According to DFT-r2SCAN, MnIrPtAl (space group I$\bar{4}$m2, no. 119) has an average Bader volume per Mn atom of 9.6 Å^3, an average Bader volume per Ir atom of 21.3 Å^3, an average Bader volume per Pt atom of 20.6 Å^3 and an average Bader volume per Al atom of 5.0 Å^3.

According to r2SCAN+U, Bi$_{2}$NiSbO$_{8}$ (space group Cmmm, no. 65) has an average Bader volume per Bi atom of 13.7 Å^3, an average Bader volume per Ni atom of 9.6 Å^3, an average Bader volume per Sb atom of 9.4 Å^3 and an average Bader volume per O atom of 13.3 Å^3.

According to r2SCAN+rVV10, BiN$_{2}$F$_{3}$ (space group P2$_{1}$/m, no. 11) has an average Bader volume per Bi atom of 19.2 Å^3, an average Bader volume per N atom of 17.6 Å^3 and an average Bader volume per F atom of 16.0 Å^3.

At the DFT-r2SCAN level, Ba$_{3}$SrRu$_{2}$O$_{9}$ (space group C2/c, no. 15) shows an average Bader volume per Ba atom of 24.0 Å^3, an average Bader volume per Sr atom of 15.2 Å^3, an average Bader volume per Ru atom of 9.8 Å^3 and an average Bader volume per O atom of 14.1 Å^3.